DFT results

With r²SCAN, we obtain for SrCu2Ga (space group Pmmn) a 3d-projected electron count per Cu site in the occupied bands of 9.8, a copper 3d band centre (filled states only, Fermi level at zero) of -3.15 eV, a 4s-projected electron count per Ga site in the occupied bands of 1.4, a gallium 4s band centre (filled states only, Fermi level at zero) of -6.58 eV, a 4p-projected electron count per Ga site in the occupied bands of 3.2 and a gallium 4p band centre (filled states only, Fermi level at zero) of -2.37 eV.
With r²SCAN + SOC, we obtain for KMgInCl4 (space group P2_1/m) a spin-orbit-induced spin splitting in the valence band of 0.00 meV, a valence-band spin-splitting coefficient α of 0.00 eV Å, a spin splitting ΔCB of 0.00 meV and a coefficient α of the linear-in-k spin splitting in the conduction band of 0.00 eV Å.
Calculations on Ca6Tl5Sn (space group Cmmm) with r²SCAN yield a 5p-projected electron count per Sn site in the occupied bands of 3.6 and a tin 5p band centre (filled states only, Fermi level at zero) of -1.80 eV.
With r²SCAN, we obtain for CsTlMo2O8 (space group P-3m1) an average Bader charge of Cs of 0.92 e, an average Bader charge of Tl of 1.87 e, an average Bader charge of Mo of 2.72 e and an average Bader charge of O of -1.03 e.
With r²SCAN, we obtain for Mn3Ti3S8 (space group R-3m) an average QTAIM atomic volume of Mn of 12.8 Å3, an average QTAIM atomic volume of Ti of 9.4 Å3 and an average QTAIM atomic volume of S of 25.4 Å3.
Calculations on NiRhIO6 (space group P-31c) with r²SCAN yield a calculated bandgap energy of 1.40 eV.
With HSE06, we obtain for Mg2ZrO4 (space group C2/m) a calculated bandgap energy of 5.56 eV.
Calculations on Ti3Au4In (space group P4/mmm) with r²SCAN yield an imaginary dielectric function ε2 (interband only) at 3 eV of 12 and an imaginary dielectric function ε2 (interband only) at 5 eV of 13.